When cleavage fracture on (100) planes in CaF2 (space group Fm-3m) (fluorite-type structure, a cut that shares one atomic plane's atoms between the two sides, with F outermost on both sides) is calculated with r2SCAN+rVV10 on r2SCAN geometries (remark: not checked against measurements; this cut was chosen for its relaxed work, and a flat one may break fewer bonds), the rigid W_sep (both faces together, unrelaxed) is 3.00 J/m^2 and the σ_max of the rigid traction–separation curve (estimated at the r²SCAN peak position) is 20.0 GPa.